{"compound": "Ru", "space_group": "P6₃/mmc", "system": "Al_Ru–P_Ru defect pair, separated by 4.61 Å, their lattice sites by 4.69 Å, 2 host atoms adjacent to both, 96-site supercell", "method": "DFT (r2SCAN)", "closest P-Ru contact [Å]": 2.59, "off-center displacement of P [Å]": 0.08}